At the HISS level, AlNbCN in P3m1, No. 156 shows a density of states within about 0.4 eV of the Fermi level of 0.129 states/eV per atom.
According to OFR2, neutral V_Si in YAuSi in P63/mmc, No. 194 (pure-element reservoirs, 24-atom supercell) (remark: doubtful: it includes the strain energy of another functional's geometry) has a defect formation energy of 2.10 eV.
According to PET-OMAD-S (machine-learned potential), NbI3Br in C2/m (remark: doubtful: it includes the strain energy of another functional's geometry) has an energy of formation of -0.74 eV/atom.
At the SevenNet-l3i5 (machine-learned potential) level, Nb2Ni7(001) in C2/m, No. 12 (17.6 Å thick layer) shows a surface energy of 1.52 J/m2.
According to PBEsol, Cl_S in AgCu2TiS4 in I-42m, No. 121 (1 out of 16) has a density of states within about 0.4 eV of the Fermi level of 0.564 states/eV per atom.
At the MS-PBEl level, Mg3Y3CuGe2(10-10) in P-62m, No. 189 (18.6 Å thick layer) (remark: doubtful: it includes the strain energy of another functional's geometry) shows a surface energy of 1.22 J/m2.
According to r²SCAN, Mg2Rh2Si(100) in P4/mbm, No. 127 (9.1 Å thick layer) has a density of states within about 0.2 eV of the Fermi level of 0.515 states/eV per atom.
According to r²SCAN, a neutral Rh vacancy in RuRh3 in Pm-3m (32-atom cell) has a density of states within about 0.4 eV of the Fermi level of 1.242 states/eV per atom.
According to r²SCAN, Fe3GaAl(10-11) in R-3m, No. 166 (12.5 Å thick layer) has a density of states within about 0.2 eV of the Fermi level of 0.491 states/eV per atom, a spin polarisation near the Fermi level of -9.17 % and a largest spin moment on one atom of 2.722 μB.
According to PET-MAD-S 1.6 (machine-learned potential), Sc5SnBi4(110) in I4/m, No. 87 (19.8 Å thick layer) has a surface energy of 0.79 J/m2.
According to PBEsol, Pb_In (site 3 of 4) in AgIn4Bi in Pm, No. 6 (x_Pb = 6.25%) (remark: doubtful: the cells may differ in a second way, such as a distortion that only some of them made, so their differences needn't come from the stated change) has a lattice constant a of 6.620 Å, a lattice constant b of 3.475 Å, a lattice constant c of 6.658 Å, a mean distance from the doped site to its 12 nearest neighbours of 3.488 Å and a change in volume per atom of 0.904 %.
At the LDA level, Sb_Se (site 5 of 7) in TiPt4S3Se7 in Cm, No. 8 (x_Sb = 14.3%) shows a density of states within about 0.4 eV of the Fermi level of 0.247 states/eV per atom.